Computed values

- LiYZnAs2 (P3m1): DFT (r2SCAN) volume per atom 20.2 Å3/atom
- orthorhombic LaLuO$_{3}$ (Pnma): hybrid DFT (HSE06) volume per atom 14.7 Å3/atom
- trigonal CaMgAl$_{4}$C$_{4}$ (P$\bar{3}$m1), wavelength: 405, thickness: 400, diameter: 20, bias: 0.8, gap: HSE06, bands: semilocal, shift: 0.2: HSE06, with a shift set by hand (remark: with an input set by hand) calculated band gap energy E$_{g}$ of the photodiode material 1.86 eV
- orthorhombic Pd$_{5}$Au$_{7}$ (Imm2): DFT (r2SCAN) bulk modulus K 167 GPa
- tetragonal TaMo$_{2}$Si$_{6}$(103) slab (I4/mmm): DFT (r2SCAN) surface energy 2.27 J/m2
- tetragonal Mn$_{2}$NiBe (P4/nmm): DFT (r2SCAN) density 6.38 g/cm3, signed distance to the hull of all other phases (positive above) 118 meV atom⁻¹, crystal binding energy relative to isolated atoms 3.87 eV/atom, N(E$_{F}$) 0.48 per eV per atom
- hexagonal Ba$_{3}$Al$_{2}$Si$_{3}$ (P$\bar{6}$2m): vdW-DF3-opt2 volume per atom 29.5 Å3/atom
- orthorhombic ordered Cd$_{0.5}$Zn$_{0.5}$P$_{2}$ (C222$_{1}$): HSEsol calculated smallest direct gap 0.51 eV, calculated E$_{g}$^SOC 0.22 eV, density 4.55 g/cm3, signed distance to the hull of all other phases (positive above) 166 meV atom⁻¹